First-principles data

r²SCAN+rVV10 gives KBa4O5 (potassium barium oxide) [I4/m] (remark: the magnetic order is undecided) a maximum local magnetic moment of 0.30 μB, a magnetic polarization J of 0.06 T, a modulus of the electron spin polarization P(E_F) of 100 % and a ferromagnetic stabilization energy relative to the lowest competing magnetic order of 1 meV per magnetic atom.
derived from displacements and Berry phases for the dielectric response (r²SCAN) predicts that InCrCl6 [C2] has an average frequency ω_avg of the polar lattice vibrations of 160 cm^-1.
HSE06 predicts that monoclinic BiO3Sc has a calculated minimum direct band gap of 3.99 eV.
r2SCAN predicts that the (110) surface of Tl2MnSnSe4 [I-42m] (remark: may be polar) has a surface energy γ of 0.45 J/m².
r²SCAN+rVV10 gives F6SiSr [R-3m] a density of 4.17 g/cm^3, a decomposition energy ΔE_d (compound minus competing phases) of -131 meV per atom and a cohesive energy of the solid of 5.37 eV per atom.
r2SCAN predicts that Zr2AlN (zirconium aluminum nitride) [P63/mmc] has a London magnetic penetration depth of the defect-free crystal (r2SCAN plus any SOC correction) of 57 nm, a ξ_clean (r²SCAN, incl. spin-orbit coupling correction, if any) of 1817 nm, a product λ⟨ω²⟩ of EPC constant and mean square phonon frequency in r2SCAN, with any SOC correction of 367 meV² and a r2SCAN logarithmically averaged phonon energy ħω_log, with the spin-orbit coupling correction if any of 24.4 meV.
strained cells' stresses (r²SCAN) predicts that Ge3Mg2O8 [C2/m] has an AMSET input longitudinal modulus of 248 GPa.
r²SCAN+rVV10 gives C2TeTm2 [C2/c] (remark: without scattering by electrons; metallic, and in good metals electrons carry most of the heat; the lattice part leaves out scattering by electrons, so may be too high) a phononic thermal conductivity κ_ph parallel to the crystallographic a axis at 300 K from the BTE at the r2SCAN level of 2.88 W m⁻¹ K⁻¹, a b-axis κ_l at T = 300 K obtained by solving the BTE with the r²SCAN functional of 2.15 W m⁻¹ K⁻¹, a κ_ph ∥ c (300 K, BTE, r2SCAN) of 2.50 W m⁻¹ K⁻¹, a κ_L (avg., isotopically pure, 300 K, r2SCAN-BTE) of 2.59 W m⁻¹ K⁻¹ and a max. principal κ_L (300 K, BTE, r2SCAN) of 3.15 W m⁻¹ K⁻¹.
r2SCAN gives PRuSe [P21/c] a bulk elastic modulus of 164 GPa.
r2SCAN gives 1:2 ordered perovskite Ba3MgO9Ta2 a max. principal κ_L (300 K, BTE, r2SCAN) of 6.37 W m⁻¹ K⁻¹.
r2SCAN gives intermetallic Er2NiSn6 [Cmmm] a volume per atom of 23.7 Å³/atom.
r2SCAN predicts that Sc2InS (scandium indium sulfide) [P63/mmc] (spin-orbit: if heavy) has a ρ(300 K) for 8 nm × 8 nm wire (r2SCAN, SOC-corrected where applicable) of 44.2 uOhm cm.
r²SCAN+rVV10 predicts that the (010) facet of BaSi (barium silicide) [Cmcm] has a surface energy γ of 0.40 J/m².
r²SCAN+U gives Cu3ScO6 (copper scandium oxide) [Cmmm] a density of 5.41 g/cm^3 and a decomposition energy ΔE_d (compound minus competing phases) of 123 meV per atom.
r²SCAN with the coupling to phonons gives MgCu2-type Ni2Sc a Sommerfeld coefficient γ (r2SCAN, SOC-corrected where applicable) of 5.56 mJ/(mol K²).
HSE06 gives B2BeC2 [Pmmn] a calculated band gap of 1.09 eV.
PBEsol, with the gap widened to HSE06's predicts that geikielite (MgO3Ti) [R-3] has an ion-clamped dielectric constant (E_g increased to the HSE06 value) of 4.1 and a static dielectric constant with the band gap corrected to the HSE06 value of 18.4.
Meep, on r²SCAN predicts that Re7B3 (rhenium boride) [P63mc] has a wire-grid PER at 365 nm of 41.2 dB and a TM transmittance of the wire-grid polarizer at 365 nm of 63 %.
HSE06 gives Al4SiO8 [C2/m] a calculated band gap of 6.67 eV. As measured, Al4SiO8 (mullite, Pbam) has a band gap of 7.7 eV (single crystal, 2:1-mullite).
r2SCAN gives CsRuSe2 (cesium ruthenium selenide) [C2/c] a volume per atom of 32.5 Å³/atom.
r²SCAN with the coupling to phonons predicts that Zr5TaC6 (zirconium tantalum carbide) [C2/m] has an electronic heat capacity coefficient γ_el (r2SCAN functional) of 6.46 mJ/(mol K²).
r2SCAN predicts that Ag2CdS3SeSi [Cm] has a net magnetization of 0.00 μ_B/atom.
r2SCAN gives Ba8La [I4/mmm] a modulus of rigidity of 5 GPa and an E of 13 GPa.
a model fitted to full electron-phonon transport (PBEsol, on bands fitted to HSE06's, with spin-orbit coupling) predicts that BeGeP2 [I-42d] has a highest direction-averaged hole power factor (PF), modeled by a fit to full matrix elements of 37 μW/(cm K²).
rev-vdW-DF2 predicts that GeS2 [I-42d] has a calculated minimum direct band gap of 2.41 eV.
r2SCAN predicts that Ti4Rh7Si6 (titanium rhodium silicide) [Im-3m] has a modulus of rigidity of 99 GPa and an E of 256 GPa.
r2SCAN predicts that La9In3C2 (lanthanum indium carbide) [P-3m1] has a volume per atom of 30.1 Å³/atom.
perturbation theory (r²SCAN) gives AlSiP [R3m] an electronic contribution to the dielectric constant as entered in AMSET of 9.0.
r2SCAN predicts that the (110) facet of B3 CaTe has a valence band maximum below the vacuum level of 5.40 eV.
r2SCAN predicts that the (011) facet of Ba3TiTa4O15 (barium titanium tantalum oxide) [Pc] has a surface energy γ of 1.16 J/m².
r²SCAN, from the elastic constants gives Y5CuS4 [C2/m] a polycrystalline longitudinal sound velocity of 5.62 km/s, a polycrystalline shear wave velocity v_s of 3.24 km/s and an elastic Debye temperature of 378 K.
HSE06 predicts that Zn4BeS5 (zinc beryllium sulfide) [I-4] has a formation energy from the elements of -1.00 eV per atom.